DFT results

cubic Zr3Al (space group Pm-3m), stoichiometric crystal; RPBE + transition-state theory with r2SCAN vibrations (remark: the same calculation in r2SCAN missed its lab check on diffusion in compounds; leaves out a mechanism that could be faster; a lower path may exist); E_a of the formula-unit net-transport diffusivity (not tracer) at 300 °C 3.63 eV; log10 of the mass-transport (not tracer) diffusion coefficient of whole formula units in cm²/s at 100 °C -47.5; log10 of the mass-transport (not tracer) diffusion coefficient of whole formula units in cm²/s at 300 °C -30.4; log10 of the mass-transport (not tracer) diffusion coefficient of whole formula units in cm²/s at 400 °C -25.7
AlSb (aluminum antimonide), P(Al), in the growth that favours it most, with chemical potentials relative to the elements of -0.98 eV for P and -0.48 eV for Al; r2SCAN+rVV10 with HSE06 band edges (remark: an unsure finite-size correction; not checked against measurements); E_f(q = -4, E_F = E_VBM) 10.20 eV
reaction WCl5(g) + 9/2 SiH2I2(g) → WSi2(s) + 5/2 SiCl2(g) + 9 HI(g); ωB97M-V with measured sublimation enthalpies and rev-vdW-DF2's formation energy of the solid (remark: this method missed its lab check); 298 K reaction enthalpy 3.81 eV
clean Si(001)-(2×1) surface, band of the antisymmetric deformation of SiH3 bonded to Si (2 modes per cell) at the reacting site after the step Si2H6(g) → Si2H5* + H* (at neighbouring atoms of two dimers in one row (bare Si and bare Ge)), 2.4 nm² cell; rev-vdW-DF2 (remark: the product may have lower forms); intensity-weighted mean harmonic frequency 899 cm-1